formula	space group	observed	method	bulk modulus [GPa]
Al1 As1 In2 Sb2	P3m1	-	DFT (PBEsol)	49
WO3	Pm-3m	WO3 (P21/c): bulk modulus 27 GPa	PET-MAD-S 1.6 (machine-learned potential)	220